DFT results

Q: What does r2SCAN give for NaUOsO6 [Cm]?
A: The formation energy per atom is -2.2 eV atom⁻¹.

Q: What does PBE give for Ag2HgSnS4 [I-42m]?
A: The formation energy per atom is -0.2 eV atom⁻¹.

Task: estimate the r2SCAN result for Cu2MnAl-type Ti2CoGa.
Answer: formation energy per atom -0.4 eV atom⁻¹

Q: What does r²SCANh give for ZnB2Se4 [I-4]?
A: The formation energy per atom is -0.4 eV atom⁻¹.